## BaCu<sub>2</sub>Zn<sub>9</sub> (I4<sub>1</sub>/amd)
r2SCAN results
plasma frequency: 3.77 eV
RMS Fermi velocity: 5.55 ×10⁵ m/s
interconnect figure of merit ρλ: 21.5 ×10⁻¹⁶ Ω m²
minimum unscreened plasma frequency: 2.98 eV
maximum plasma frequency: 4.10 eV
ρλ along the most favorable axis: 18.7 ×10⁻¹⁶ Ω m²